clean (2×2) adatom-reconstructed Si(111) surface, with rest atoms, after uptake of 15.6 H atoms/nm², removal of one surface atom as SiH3(g), 1.53 nm² cell
functional: HSE06//r2SCAN+rVV10
remark: not checked against measurements; a rebuilt layer, which a real surface needn't reach; an upper bound
energy cost of removal at the easiest site found, with any ligands abstracted from the surface: 2.67 eV